* a Ga vacancy near the interface of pseudomorphic Al0.25Ga0.75N on GaN(0001), 3.6 Å into the GaN from interface 1, the Ga face, (0001), of GaN against Al0.25Ga0.75N, at a site bonded to 4 N: HSE (remark: one site in one model; the defect moves or rebonds away from this site) net spin moment of the cell at charge +3 0.00 μB, minimum N–N distance across the vacancy (q = +3) 1.26 Å
* SiBr3I adsorbed on Si-terminated HfSi(210) (axes b < c < a): rev-vdW-DF2 (remark: this method missed its lab check; an adsorbate has partly split; a pose with a barely broken bond is lower; some starts fell apart, so it may be short-lived) adsorption energy E_ads (negative = bound) -2.50 eV, formation energy referenced to gas-phase HBr, SiH4, HI and H2 -5.40 eV
* pristine (0001) facet of hexagonal-phase La2O3, surface O atom (bonded to 2 La, and to C of the adsorbate; 1.6 Å above the adsorbate-free surface's top heavy atom) beside reacted hexafluorobutadiene (split into 3 × F (on La) and C4F3 (on La and O)), coverage 0.83 per nm²: HSE06 ΔSCF on r²SCAN+rVV10 geometries (remark: its lab check passed, but had no case like this; other products may be lower; a little less sure, as it converged slowly) O 1s core-level binding energy (CLBE, from the surface's pre-adsorption vacuum level, aligned to one measured peak) 537.86 eV
* monoclinic zirconia, Ir_Zr defect, charge +1, spin 1, about C1 symmetry, nucleus: Zr with 7 O at 2.02 to 2.37 Å, 3.43 Å from the atom with the most spin: r²SCAN on HSE06 geometries (remark: not checked against measurements; the ground state is unsure) quadrupolar coupling constant of ⁹¹Zr -32.3 MHz
* Si (silicon) (Fd-3m, no. 227), Al interstitial at the perfect screw dislocation, Burgers vector 1/2⟨110⟩, line along ⟨110⟩, core structure: glide set, reconstructed with a double period, one defect per 15.4 Å of line: r²SCAN dNN(Al) at the dislocation core, q = 0 2.38 Å, Löwdin charge on Al at the dislocation core in charge state 0 0.27 e, Hirshfeld moment on the Al atom at the dislocation core (q = 0) 0.16 μB, separation between the most favourable binding site and the centre of the dislocation core in charge state 0 0.5 Å, excess Voronoi volume of its most stable site in the clean dislocation core, for charge state 0 3.8 %
* a shorted capacitor of tetragonal (P4mm) PbTiO3 (001) between RuO2-ended SrRuO3(001) electrodes, 17 cation planes thick, ending in PbO, cubic perovskite SrRuO3 strained to fit the film, abrupt single-domain model, with La in place of all the outermost cations at its top interface, polarized away from the top interface, reached by spontaneous reversal from the opposite polarity, planes counted from the interface that the polarization points away from: r²SCAN+rVV10 (remark: not checked against measurements) out-of-plane polar off-centering of cations relative to anions in cation plane 13 0.38 Å, out-of-plane polar off-centering of cations relative to anions in cation plane 14 0.29 Å, out-of-plane polar off-centering of cations relative to anions in cation plane 15 0.37 Å, out-of-plane polar off-centering of cations relative to anions in cation plane 16 0.28 Å, out-of-plane polar off-centering of cations relative to anions in cation plane 17 0.36 Å
* the gas-phase dissociation MnCp(CO)(PF3)⁺ → MnCp(CO) + PF3⁺: ωB97M-V//ωB97X-D3(BJ) (remark: not checked against measurements; a ground state's spin is unsure) dissociation energy at 0 K 5.66 eV
* clean (0001) surface of ruthenium, N atom (bonded to 2 C and W) of intact adsorbed W(NtBu)2(NMe2)2, coverage 0.63 per nm²: PBEsol ΔSCF on r²SCAN+rVV10 geometries (remark: not checked against measurements; partly dissociated, with a bond stretched by over 18%; at best metastable, as a reacted form is lower) core-level N 1s binding-energy shift (relative to N bonded to 2 C and W in gaseous W(NtBu)2(NMe2)2, after adding the adsorbate-free surface's work function) -0.08 eV
* gas-phase ion-pair formation e⁻ + Ni(CO)2(NCMe) → Ni(CO)2⁻ + MeCN⁺ + e⁻, NCMe: acetonitrile: ωB97M-V//ωB97X-D3(BJ) (remark: not checked against measurements; unsure, as CCSD(T) disagrees; the double hybrid and the other functionals disagree) thermochemical onset at 0 K 12.36 eV
* bare Au(111), surface Au atom (bonded to 9 Au, and to Si of the adsorbate; 0.1 Å above the adsorbate-free surface's top heavy atom) beside the adsorbed product of the step SiH2Cl2 → SiH2Cl* + Cl*, coverage 0.86 per nm²: r²SCAN on r²SCAN+rVV10 geometries (remark: the real surface's full reconstruction is left out; the product may have lower forms) initial-state Bader charge of Au (no core hole) -0.47 e, net Bader charge of the core-ionized gold atom, core-hole charge included -0.07 e
* a-InGaZnO (In:Ga:Zn = 1:1:2), O atom (bonded to 2 In and 2 Zn; 2.61 Å from the defect) at an O vacancy (charge +2; the missing O was bonded to 4 In; nearest metals In at 2.3 Å, In at 2.4 Å, In at 2.4 Å, Zn at 2.8 Å and In at 3.3 Å): HSE06 on r²SCAN geometries (remark: such values missed their lab check; a learned potential made the glass; includes a lasting rearrangement of the glass) ¹⁷O quadrupolar coupling constant C_Q 3.09 MHz
* V_Si + 2 H near the Si2N2O/Si(001) interface, 3.5 Å into the Si from interface 1: r²SCAN (remark: one site in one model; a broken-symmetry spin state; this method missed its lab check) r(Si-H) at charge +1 1.491 Å, harmonic Si-H stretching-mode wavenumber (q = +1) 2151 cm^-1, Si-H stretching-mode wavenumber including anharmonicity, charge state +1 2072 cm^-1, harmonic Si-D stretch wavenumber at charge state +1 1548 cm^-1, anharmonic Si-D stretch wavenumber at charge state +1 1507 cm^-1
* α-alumina, La_Al-Zr_Al complex, charge -1, spin 1, about C1 symmetry, nucleus: Al with 6 O at 1.83 to 2.03 Å, 3.53 Å from the atom with the most spin: PBEsol on HSE06 geometries (remark: the isotropic part lacks core polarization) isotropic component of the aluminum-27 hyperfine interaction 14.5 MHz, axial part b of the aluminum-27 hyperfine interaction (A∥ = A_iso + 2b) 0.66 MHz
* α-cristobalite SiO2(101) with 4.9 single silanols per nm², surface O atom (bonded to Si, and to Ni of the adsorbate; accepting an H bond from O; level with the adsorbate-free surface's top heavy atom) beside the adsorbed product of the step O-H* + Ni(iPr-amd)2 → O-Ni(iPr-amd)* + HiPr-amd (iPr-amd = N,N'-diisopropylacetamidinato), coverage 0.61 per nm²: r²SCAN on r²SCAN+rVV10 geometries (remark: the product may have lower forms) initial-state Bader charge of O (no core hole) -1.46 e, net Bader charge of the core-ionized oxygen atom, core-hole charge included -0.84 e
* bare Ir(111), ordered monolayer of the carboxylic acid C12H22O2 (R-COOH → RCOO* + ½ H2, R = undec-10-enyl), 4.49 molecules per nm², 2 per cell: rev-vdW-DF2 (remark: this kind of calculation missed its lab check; such tilts were far too large) mean chain tilt from the substrate normal 40.5 degrees
* uncovered (110) surface of TiO2 with the rutile structure, ordered monolayer of the thiol C6H6S (R-SH → RS* + H*, R = phenyl, H* on a surface anion): BEEF-vdW on rev-vdW-DF2 geometries (remark: this kind of calculation missed its lab check; sensitive to the slab's thickness; at one density or more, not every molecule is bonded to the surface; at one density or more, protons moved, so the layer isn't quite the equation's product) packing density with the lowest energy per molecule among 2.61, 3.49 and 5.23 2.61 molecules/nm²
* interstitial H at the interfaces of Si3N4 on both polar surfaces of GaN, 3.7 Å into the GaN from interface 1, the Ga face, (0001), of GaN against Si3N4, bonded to 1 N at charge +1, bonded to 2 Ga at charge -1: r²SCAN (remark: one site in one model; the H stays a proton, with its electrons on the stack's own atoms; its depth differs with its charge; the same calculation in HSE06 missed its lab check) effective U for charge state 0 -0.77 eV
* amorphous GaZnO_x (Ga/Zn = 5/1), O atom (bonded to 4 Ga; 3.78 Å from the defect) at an O vacancy holding two H (charge +2; as one H on metal and a hydroxyl; the missing O was bonded to 3 Ga; nearest metals Ga at 1.8 Å, Ga at 2.0 Å, Ga at 2.2 Å, Ga at 3.1 Å and Zn at 3.6 Å): HSE06 on r²SCAN geometries (remark: such values missed their lab check; a learned potential made the glass) ¹⁷O quadrupolar coupling constant C_Q 1.84 MHz
* β-silicon nitride, B_Si-Ti_Si complex, charge 0, spin 1/2, about Cs symmetry: DD-PBE0 on HSE06 geometries total spin population on the B atoms -0.01 electrons, total spin population on the N atoms 1.02 electrons, total spin population on the Si atoms 0.01 electrons, total spin population on the Ti atoms -0.01 electrons
* gas-phase dissociative ionization e⁻ + Hf(OMe)3(OSiMe3) → Hf(OMe)3 + OSiMe3⁺ (rearranged) + 2 e⁻: ωB97M-V//ωB97X-D3(BJ) (remark: not checked against measurements) thermochemical onset at 0 K 11.94 eV
* interstitial O near the interface of amorphous ZrO2 on amorphous Al2O3, 2.6 Å into the amorphous Al2O3 from interface 2, bonded to 2 Al + 1 O at charge +2, bonded to 3 Al at charge -2: TASK (remark: one site in one model; the glass itself may hold the carrier; the same calculation in HSE06 missed its lab check) +2/0 trap level above the valence band edge of amorphous ZrO2 0.53 eV
* MgSiO3 glass, one Kr atom, at one cell's lowest site, centred 2.69 Å from the nearest atom of the undisturbed glass, closest contact Kr to O 2.85 Å: rev-vdW-DF2 on r²SCAN+rVV10 geometries (remark: not checked against measurements; a learned potential made the glass; bonds of the glass change; counted from a lower form of the glass) ΔE_sol (free gas → dissolved state, negative if exothermic) 0.14 eV
* ferroelectric orthorhombic hafnium oxide, In_Hf defect, net spin 0 μB at charge -1 and 1 μB at charge -2: HSE06 + one-dimensional multiphonon theory (remark: one charge is never the lowest (negative U); from an extrapolated curve; such values missed their lab check badly, and real capture can be far faster) σn (direct multiphonon, 300 K, q = -1) 6.7e-20 cm², σn (direct multiphonon, 150 K, q = -1) 2.3e-22 cm², σn (direct multiphonon, 450 K, q = -1) 8.9e-19 cm², Cn (300 K, direct multiphonon capture, defect charge q = -1 before capture) 5.7e-13 cm³/s, apparent activation energy for thermally activated electron capture, from σn(T) near 300 K, capture at charge -1 0.19 eV
* crystalline InAlP2 (P-4m2) with 6.8×10²⁰ cm⁻³ of Be impurities at 6.25% Al-site occupancy, ordered alloy, periodic array of neutral dopants, at the undoped r2SCAN lattice, no spin-orbit coupling: r²SCAN (remark: not checked against measurements) number of delocalised holes introduced per dopant 1